Computed values

CoEuMnP2 (space group I-4m2) | LDA+U | density of states within about 0.2 eV of the Fermi level: 0.493 states/eV per atom | spin polarisation near the Fermi level: 14.55 % | largest spin moment on one atom: 6.684 μB
GeMg2O6Sn (space group R3) | BLYP | hole mass (harmonic mean over directions): 2.034 m_e | shear modulus (Hill average): 73.59 GPa | Young's modulus (Hill average): 186.3 GPa | highest zone-centre vibration of the computed cell: 606.8 cm⁻¹ | energy of mixing from MgGeO3 and MgSnO3 in the R-3 structure: 10.86 meV/atom | Poisson's ratio (Hill average): 0.266
I5Li2Rb3 (space group Immm) | HISS | computed band gap: 4.90 eV
Ag5BrI4 (space group I4/mmm), -1% biaxial strain in the (110) plane | GFN1-xTB (tight binding) | energy relative to the unstrained cell: 1.892 meV/atom | mean in-plane stress, positive in tension: -1.115 GPa
Ac2H4S2Sr (space group I4/mmm) | SOGGA | computed smallest direct gap: 1.709 eV
CuF6Sb (space group R-3) | rVV10 | magnetic moment: 0.02 μB/atom
InIrRhTi (space group I-4m2), +0.5% biaxial strain in the (001) plane | DFT (LDA) | volume: 15.1 Å³/atom
chalcopyrite As2CdSn, -1.5% biaxial strain in the (100) plane, other dimensions held | PET-OMat-S (machine-learned potential) | lowest optical phonon at the zone centre (negative if imaginary): 32.50 cm⁻¹
Ca3S4Sn (space group Pmmm), on the lattice of Ca3GeS4 | hybrid DFT (HSE06) | computed band gap: 0.39 eV
AsO4Sc (space group Pbcn) | hybrid DFT (HSE06) | computed band gap: 5.70 eV
La2Mn2O3Se2 (space group I4/mmm) | DFT-PBEsol | magnetic moment: 0.00 μB/atom
GeK2Na2O4 (space group C2/m), on the lattice of K2Na2SnO4 | hybrid DFT (HSE06) | computed band gap: 2.13 eV
Ba3S6Ti2 (space group I4/mmm) | DFT (r2SCAN) | magnetic moment: 0.14 μB/atom
AgO4SbZn (space group I-4) | DFT (r2SCAN) (remark: doubtful) | hole mass (harmonic mean over directions): 2.637 m_e
AgAlS2 (space group P-4m2) | ωB97X | computed band gap: 7.56 eV [observed: AgAlS2 (chalcopyrite, I-42d): band gap 3.13 eV]
S5Te3Zn8 (space group P3m1) | DFT (r2SCAN) | volume: 22.8 Å³/atom